Computed values

elemental silicon (Si) (No. 227), interstitial iron at an extrinsic stacking fault (ESF) on the (111) plane, q = 0 / PBEsol on rescaled r2SCAN geometries (VASP) (remark: not checked against measurements) / segregation energy at the most favorable site in or next to the fault (negative if bound) -0.224 eV
carborundum (SiC) (No. 186), sulfur substituting for silicon at a double Shockley-type stacking fault on (0001), (6,2) in Zhdanov notation,, 4H polytype, Zhdanov stacking sequence running towards the silicon face, in the 0 charge state / r2SCAN (VASP) (remark: not checked against measurements; a lower structure may be missing) / stacking-fault segregation energy (site closest to the fault plane, bulk k-site reference, negative if favorable) -0.133 eV / segregation energy E_seg from the bulk cubic (k) site to the most favourable site near the fault (negative for binding) -0.145 eV